Computed values

Compound; Case; Functional; Remark; Areal density of Zr(film)–Pt(electrode) contacts [per nm²]; Minimum distance between Zr in the film and Pt in the electrode [angstrom]; Mean interfacial bond length between film Zr and electrode Pt [angstrom]
Pt(111)/Pca2_1-Hf0.5Zr0.5O2(111)/Pt(111) junction in short circuit; 6 cation planes thick, ordered alloy, fcc Pt strained to fit the film, abrupt single-domain model, polarization counted from cubic fluorite, with 1/2 H added for each outermost cation at its top interface, polarized away from the top interface, at the interface that the polarization points toward; r2SCAN+rVV10; not checked against measurements; 15.5; 2.86; 3.31